According to DFT (r2SCAN), FeCo2As [Fm-3m] has a G of 59.9 GPa and a Young modulus of 160 GPa.